Compound; Symmetry; System; Method; Remark; Result
rhombohedral ZnInGaO4; R3m; Co-on-In substitution, ordered model, charge +1, 1 unpaired electron, no free-carrier scattering, averaged over directions; PBEsol (partly with r²SCAN force constants) + T-matrix and Boltzmann transport; "the same calculation in r2SCAN missed its lab check on dopants that give free carriers; the defect's scattering is probably a little low; leaves out scattering by the defect's spin or reorientation; the change in the bonds probably reaches beyond the atoms calculated; the real, disordered material conducts heat much less well; sensitive to a small gap between the defect's levels"; threshold defect concentration (lowering the lattice thermal conductivity at 300 K by 10%) 7.5e+19 cm⁻³
α-MoO3(010) following HF adsorption on the bare surface to θ = 7.0 nm⁻²; -; reaction HF(g) → HF(surface, split or whole), 1.29 nm² cell; rev-vdW-DF2//r²SCAN+rVV10; "not checked against measurements; a rebuilt layer, which a real surface needn't reach; the slab may be too thin"; "mean reaction energy (from zero up to this coverage) -0.51 eV; mean reaction energy (from 5.4 per nm² up to this coverage) -0.55 eV"
amorphous In2O3; -; "O atom (neighbours In at 2.06 Å (which has 5 O), In at 2.12 Å (6 O), In at 2.15 Å (6 O); 3.86 Å from the defect) at an O vacancy (charge +2; the missing O was bonded to 4 In; nearest metals In at 2.1 Å, In at 2.1 Å, In at 2.6 Å, In at 3.0 Å and In at 3.5 Å)"; LAK with a full core hole on r²SCAN geometries; "such values missed their lab check; a learned potential made the glass"; "shift of the onset of the O K-edge absorption (relative to the same atom without the defect) -0.18 eV; shift of the centroid of the O K-edge absorption (relative to the same atom without the defect) 0.27 eV"
reaction Al(CH3)2Cl* → Al(CH3)Cl* + CH3* on Al/Ni-terminated NiAl(110) precovered with 1.2 iPr-dad per nm²; -; 1.64 nm² cell, iPr-dad: 1,4-diisopropyl-1,4-diazabutadiene; rev-vdW-DF2; "this method missed its lab check on clean surfaces' barriers; the clean surface's cell may differ in width"; energy of the transition state less that on the clean surface, both relative to the gas -0.04 eV
In-Zn-O in the amorphous phase (In:Zn at. ratio 1:3); -; "O atom (neighbours Zn at 1.89 Å (which has 3 O), Zn at 2.07 Å (4 O), In at 2.17 Å (6 O), In at 2.26 Å (5 O); 2.56 Å from the defect) at an O vacancy (charge +2; the missing O was bonded to 1 In and 3 Zn; nearest metals Zn at 2.2 Å, Zn at 2.2 Å, In at 2.6 Å, Zn at 2.6 Å and Zn at 3.5 Å), 1 eV broadening, energy scale calibrated to ZnO's measured peak"; LAK with a full core hole on r²SCAN geometries; "such values missed their lab check; a learned potential made the glass"; "onset of the O K-edge absorption (where the cross-section reaches 0.25 Mb) 531.51 eV; centroid of the O K-edge absorption (over 528 to 548 eV) 538.30 eV; peak energy of the O K-edge absorption (1st of 3 peaks) 534.0 eV; peak energy of the O K-edge absorption (2nd of 3 peaks) 538.2 eV; peak energy of the O K-edge absorption (3rd of 3 peaks) 543.9 eV"
protolytic ligand substitution of RuCl4(g) with HN(CH3)2(g) that produces Ru(N(CH3)2)Cl3(g) and releases HCl(g); -; -; ωB97M-V//ωB97X-D3(BJ); "this method missed its lab check on transition metals' reaction enthalpies; a ground state's spin is unsure"; "reaction enthalpy at 298 K -45.3 kJ/mol; Gibbs energy of reaction at 100 °C and 1 bar -40.8 kJ/mol; Gibbs energy of reaction at 200 °C and 1 bar -39.9 kJ/mol; Gibbs energy of reaction at 300 °C and 1 bar -39.2 kJ/mol; Gibbs energy of reaction at 400 °C and 1 bar -38.6 kJ/mol"
In-Ga-Zn oxide (amorphous, 3:2:1 metal atomic ratio); -; "Ga atom (neighbours O at 1.83, 1.84, 2.06 and 2.30 Å; H at 1.59 Å; nearest metal Zn at 3.00 Å; 1.59 Å from the defect) at an O vacancy holding one H (charge -1; as H on metal; the missing O was bonded to 2 In and 2 Ga; nearest metals Ga at 1.6 Å, In at 2.1 Å, Ga at 2.2 Å, In at 2.8 Å and Zn at 3.4 Å)"; HSE06 on r²SCAN geometries; "such values missed their lab check; a learned potential made the glass; it may ionize in a larger cell; metals trap two of the electrons, and in HSE06 such forms are almost never as stable as charge +1"; "quadrupole coupling C_Q of ⁷¹Ga 33.1 MHz; field-gradient asymmetry η 0.53"
alpha-quartz GeO2; -; Au hopping between interstitial positions, path: the lowest for long-range travel along one line, charge +1; hybrid DFT (HSE06); not checked against measurements; migration barrier 0.54 eV
In-Ga-O in the amorphous phase (In:Ga at. ratio 3:1); -; "O atom (bonded to 2 In and 2 Ga; 3.93 Å from the defect) at an O vacancy holding one H (charge +1; as H on metal; the missing O was bonded to 4 In; nearest metals In at 2.0 Å, In at 2.2 Å, In at 2.4 Å, In at 2.6 Å and In at 3.3 Å)"; DFT (r2SCAN); "not checked against measurements; a learned potential made the glass; without the cell's charged background, about 0.2 eV higher per unit of positive charge; with the core hole its sign may differ"; "initial-state O 1s binding-energy shift (relative to its element's mean in the defect-free film) 0.59 eV; initial-state O 1s binding-energy shift (relative to the same atom without the defect) 0.06 eV"
ZnTe (F-43m) with Na on 3.12% of the Zn sites (5.6×10²⁰ cm⁻³); -; periodic array of neutral dopants, at the undoped r2SCAN+rVV10 lattice, no spin-orbit coupling; TASK on r²SCAN geometries; not checked against measurements; "Fermi level below the valence band edge 0.146 eV; Fermi level below the conduction band edge 2.761 eV"
OH-terminated α-cristobalite SiO2(101) with 4.9 single Si-OH groups per nm²; -; "band of the rock of CH3 bonded to Si (the highest in wavenumber of 3 such; 3 modes per cell) at the reacting site before the step O-SiMe3* + AlCl3 → O-AlCl2* + SiMe3Cl (earlier: SiMe3(NMe2) binds at O-H and loses NMe2 as HNMe2), 1.6 nm² cell"; r²SCAN+rVV10; not checked against measurements; infrared intensity (per cell, field normal to the surface) 15 km/mol
reaction of gaseous ZrCl4 with 8 SiH3Cl(g) to give solid ZrSi2, 6 SiCl2(g) and 12 H2(g); -; -; optB88-vdW//rev-vdW-DF2; this method missed its lab check, putting depositions too far uphill; "electronic reaction energy 8.44 eV; reaction free energy with each gas at 1 bar (200 °C) 2.61 eV; reaction free energy with each gas at 1 bar (300 °C) 1.53 eV; reaction free energy with each gas at 1 bar (400 °C) 0.44 eV"
rutile SnO2; -; In-on-Sn substitution, net spin 1 μB at charge 0 and 0 μB at charge -1; DD-r²SCAN; "from an extrapolated curve; such barriers missed their lab check, and real ones can be far lower"; "Marcus capture barrier (electron capture at charge 0) 0.44 eV; classical capture barrier from the configuration-coordinate curves (hole capture at charge -1) 0.00 eV; Marcus capture barrier (hole capture at charge -1) 0.00 eV"
diamond cubic Si; Fd-3m; Se on Si's site next to Zn on Si's site, charge +1, spin 1/2, about Cs symmetry, nucleus: Se with 3 Si at 2.44 to 2.45 Å and 1 Zn at 2.62 Å, part of the defect, 3.99 Å from the atom with the most spin; r²SCAN on HSE06 geometries; probably depends on the cell's size; net spin on the atom (in its Voronoi cell) 0.005 electrons
the reaction Hf(CH3)2Cp2* → Hf(cyclo[CCHCHCHCH])(CH3)2(Cp)* + H* on Si-terminated HfSi(210) (axes b < c < a); -; -; rev-vdW-DF2; this method missed its lab check; "activation barrier from the adsorbed reactant 0.98 eV; energy of the transition state relative to the gas-phase reactant -0.29 eV"
one CO2 molecule on free-standing monolayer h-BN with a pyrene-shaped 16-atom pore (four fused rings) whose 10 edge atoms are each terminated by one H; -; the relaxed defect's two sides differ, and one is called the upper, in its physisorption well on the upper side; HSE06-D3(BJ) on r²SCAN+rVV10 geometries; -; computed gap between the filled and empty levels at Γ (in a periodic sheet of 122 atoms) 5.72 eV